Within r2SCAN-D4//ωB97X-D3(BJ), the entrance-channel complex of the gas-phase WBr5 + N2H4 → W(NH2NH)Br4 + HBr protolysis (spin doublet) (remark: not checked against measurements; strong spin-orbit coupling is left out) is found to have a ΔH(298 K) relative to separated reactants of -121.8 kJ mol⁻¹.

a reaction intermediate of MoO2F2 + TiCl4 → MoO2ClF + TiCl3F (ligand exchange, gas phase) (on the singlet surface, new bonds made with the old ones still present) was studied in PBE0-D3(BJ)//ωB97X-D3(BJ) (remark: not checked against measurements), where its ΔH(298 K) relative to separated reactants equals -14.7 kJ mol⁻¹.

Within ωB97M-V//ωB97X-D3(BJ), the pre-reactive complex for Si(OCH3)3(CH2CH2CH3) + cyclo-(NHSiH2NHSiH2) → Si(OCH3)2(CH2CH2CH3)(NHSiH2NHSiH2OCH3) (gas phase) (singlet; second reactant: a molecular model of a silazane ring of two Si; surface modeled: silicon nitride) (remark: not checked against measurements; a structure keeps a stray imaginary mode) is found to have a ΔH(298 K) relative to separated reactants of -30.4 kJ mol⁻¹.

Within PBE0-D3(BJ)//ωB97X-D3(BJ), the reactant complex of the gas-phase ligand exchange SiH2Cl2 + Si(CH3)3(N(CH3)2) → SiHCl2N(CH3)2 + SiH(CH3)3 (total electron spin 0) (remark: not checked against measurements) is found to have a ΔH(298 K) relative to separated reactants of -21.7 kJ mol⁻¹.